Computed values

PbSiGe2 in Pmm2 was studied in MACE-MPA-0 (machine-learned potential), where its formation energy equals 0.22 eV per atom.
Within optB88-vdW, ordered HfSe₀.₅Te₀.₂₅S₁.₂₅ in Cm, monoclinic is found to have a formation energy of -1.64 eV per atom.
Within BEEF-vdW, HLaSe in P6̄m2, hexagonal is found to have a formation energy of -1.51 eV per atom.
Within PET-OMat-S (machine-learned potential), CoFePd in Pnma, orthorhombic is found to have a formation energy of 0.02 eV per atom.
Within MACE-MPA-0 (machine-learned potential), Ba₂P₃Pd₃ in Immm, orthorhombic is found to have a formation energy of -0.84 eV per atom.
Within GGA-PBEsol, Al₃IrMo₃Pt in P3, trigonal (P3 order with 58% unlike pairs) is found to have a formation energy of -0.25 eV per atom.
Within PET-OMat-S (machine-learned potential), SiZr₂ in I4/mcm, tetragonal is found to have a formation energy of -0.79 eV per atom. Experiment gives SiZr2 (I4/mcm) a formation enthalpy of -50 kcal/mol (CuAl2 type, 298 K).
Within MS-B86bl, In2AlS4 in I-4 is found to have a formation energy of -0.59 eV per atom.
Pd₃S₈Ta₂ in P3̄m1, trigonal was studied in rVV10, where its formation energy equals -0.70 eV per atom.
Within r²SCAN, AlRbS₂ in Ama2, orthorhombic is found to have a formation energy of -1.51 eV per atom.
Bi₄Hf₅ in I4/m, tetragonal was studied in HSE (remark: doubtful: it includes the strain energy of another functional's geometry), where its formation energy equals -0.23 eV per atom.
Within r²SCAN, InS₆Sc₃ in Cmc2₁, orthorhombic is found to have a formation energy of -1.74 eV per atom.
AuC₂Cs in P4₂/mmc, tetragonal was studied in r²SCAN, where its formation energy equals 0.05 eV per atom.
Within SCAN+rVV10, Ir₆ScV in P4/mmm, tetragonal (remark: doubtful: it includes the strain energy of another functional's geometry) is found to have a formation energy of -0.66 eV per atom.
Within RPA@PBEsol, CoPt in P3̄m1, trigonal (remark: doubtful: it includes the strain energy of another functional's geometry) is found to have a formation energy of -0.09 eV per atom. In experiments on CoPt (P4/mmm), the formation enthalpy is -26.8 kJ/mol, or -0.139 eV/atom (ordered).
ordered Hg₀.₄Zn₀.₆S₀.₈Se₀.₂ in I4̄m2, tetragonal was studied in PET-MAD-S 1.6 (machine-learned potential), where its formation energy equals -0.66 eV per atom.